Compound; Symmetry; System; Theory; Volume per atom [Å³ per atom]
ZnGa6Al; P4/mmm; at 10 GPa; DFT-LDA; 14.8